compound  space group  system  method  remark  result
elemental silver (Ag)  Fm$\bar{3}$m  substitutional Cr impurity  GGA-PBEsol  this method missed its lab check  diagonal component of the isotropic elastic dipole tensor, P$_{11}$ = P$_{22}$ = P$_{33}$ (positive for lattice expansion) -0.8 eV
bare TiN(100) versus hydroxylated monoclinic ZrO2(-111), with 4.5 bridging OH per nm²  -  initial uptake of tetrakis(dimethylamido)zirconium after the inhibitor bis(dimethylamino)dimethylsilane (100 Pa; a layer with a one-molecule gap in each cell wherever it stays), precursor partial pressure 10 Pa  transition-state theory on r2SCAN+rVV10 (no better than guessing on published processes)  this method missed its lab check on sticking probabilities; first steps on ideal surfaces, not a film's selectivity; this approach missed its lab check on selectivity; uptake on TiN(100) may be too high  log₁₀ of the uptake-rate ratio of TiN(100) to ZrO$_{2}$ at 150 °C 0.0; log₁₀ of the uptake-rate ratio of TiN(100) to ZrO$_{2}$ at 250 °C 0.0
the reaction CH3CHO* → CH3CO* + H* on Si-terminated CoSi2(111)  -  -  RPBE//rev-vdW-DF2  -  E$_{TS}$ − E$_{IS}$, with the adsorbed reactant as initial state 0.66 eV; apparent activation energy relative to the gas-phase reactant 0.48 eV
amorphous InGaZnO4 (cooled at 270 K/ps)  -  12 O atoms (those within 4 Å of the defect) at an O vacancy holding one H (charge -1; as H on metal; the missing O was bonded to 1 In, 1 Ga and 1 Zn; nearest metals Zn at 1.5 Å, Ga at 2.0 Å, In at 2.8 Å, In at 3.2 Å and Ga at 3.3 Å)  r2SCAN meta-GGA  not checked against measurements; a learned potential made the glass; it may ionize in a larger cell; metals trap two of the electrons, and in HSE06 such forms are almost never as stable as charge +1; without the cell's charged background, about 0.2 eV higher per unit of positive charge  average initial-state O 1s BE shift vs. the same atoms in the defect-free cell -0.08 eV
β-Si$_{3}$N$_{4}$(0001) surface terminated with 6.0 NH$_{2}$ and 6.0 NH per nm²  -  band of the antisymmetric Mo-F stretch of F bonded to Mo (mixed with the motion of the slab's own bonds; the higher in wavenumber of 2 such; 2 modes per cell) at the reacting site after the step N-MoF5* + NH3 → N-MoF4(NH2)* + HF (earlier: MoF6 binds at N-H and loses F as HF; one surface proton had also moved), simulation cell of 1.5 nm²  GGA-PBEsol  the product may have lower forms  average length of the stretching bonds 1.927 Å
gas-phase reaction [MgMe2]2 → 2 MgMe2  -  -  a collision-limit estimate on PBE0-D3(BJ)  not checked against measurements  upper-limit estimate of log10(k$_{∞}$ / s⁻¹) at T = 200 °C 4.5; upper-limit estimate of log10(k$_{∞}$ / s⁻¹) at T = 300 °C 6.6; upper-limit estimate of log10(k$_{∞}$ / s⁻¹) at T = 400 °C 8.0
F on O's site in amorphous In-Ga-Zn oxide (In:Ga:Zn = 1:1:4)  -  charge -1, as a fluoride ion, with two electrons trapped near it, with F bonded to Zn at 2.00 Å, In at 2.16 Å  r2SCAN meta-GGA  a learned potential made the glass  maximum harmonic wavenumber ν̃_max of the defect atoms, host held fixed 397 cm⁻¹; Bader charge on that F atom -0.80 e
gas-phase dissociative ionization e⁻ + Sn(acac)2 → Sn(acac)⁺ + acac + 2 e⁻  -  acac: acetylacetonato  ωB97M-V//ωB97X-D3(BJ)  not checked against measurements  thermochemical reaction threshold ΔE(0 K) 9.23 eV
c-[CH$_{2}$CH$_{2}$CHCHCH] adsorbed on NbSi$_{2}$(10$\bar{1}$2) with Si termination  -  -  rev-vdW-DF2  -  Bader net charge Q$_{ads}$ -1.24 e; adsorption-induced work function change at a coverage of one adsorbate per 1.53 nm² -0.52 eV; top harmonic vibrational frequency of the adsorbed species 3002 cm⁻¹
an O vacancy near the interface of amorphous Al2O3 on amorphous InGa3Zn2O8  -  1.6 Å into the amorphous InGa3Zn2O8 from interface 2, at a site bonded to 1 Ga + 2 Zn  HSE06 hybrid DFT  one site in one model; this method missed its lab check  isotropic Zn-67 hyperfine coupling constant of the atom with the largest spin density, charge state +1 303.0 MHz
amorphous SiO$_{2}$ with a surface OH density of 4.1 nm⁻²  -  etch step (*O)3SiF + HF(g) + iPrOH(g) → (*O)2SiF2 + *OH + CH3(CH(CH3)(OH))(g) (HF breaking the Si-O back bond, with iPrOH as the proton's relay), fourfold-coordinated Si, initially 1.58 Å from F and 1.60/1.61/1.63 Å from its O neighbors, 1.61 Å bond dissociates, 1.45 nm² simulation cell  r2SCAN+rVV10  this method missed its lab check on barriers; one patch of a glass that a learned potential made; one site of one small amorphous model; the reference surface relaxed to a lower form; the surface is metastable, as it has a lower form  activation barrier relative to the adsorbed reactants 0.81 eV; transition-state energy minus the sum of the isolated reactant energies -0.58 eV; E$_{a}$,rev (from adsorbed products) 1.49 eV
subsurface interstitial N under the Ru(10-10) surface  -  1.4 N atoms/nm², most stable site up to 2.15 Å deep  RPBE on rescaled rev-vdW-DF2 geometries  the same calculation in rev-vdW-DF2 missed its lab check on pure metals  E$_{abs}$(N) vs. NH$_{3}$(g) − 3/2 H$_{2}$(g) (exothermic if < 0) 2.15 eV; ΔE relative to on-surface N 1.69 eV